Compound, System, Theory, Remark, "Log10 of the net rate per site in s⁻¹, ignoring competing reactions (150 °C)", "Log10 of the net rate per site in s⁻¹, ignoring competing reactions (250 °C)", "Log10 of the net rate per site in s⁻¹, ignoring competing reactions (350 °C)", "Log10 of the net rate per site in s⁻¹, ignoring competing reactions (450 °C)"
"methyl-terminated amorphous SiO2 with residual OH (2.8 Si-CH3 and 1.4 OH per nm²), a model of SiOCH", "reaction O-H* + MoOCl4 → O-MoOCl3* + HCl, lateral cell area 1.45 nm², under 10 Pa of gas", transition-state theory on HSE06-D3(BJ)//r2SCAN+rVV10, r2SCAN+rVV10 missed its lab check on sticking probabilities; one patch of a glass that a learned potential made; the slab may have a lower form, 1.7, 1.2, 0.8, 0.6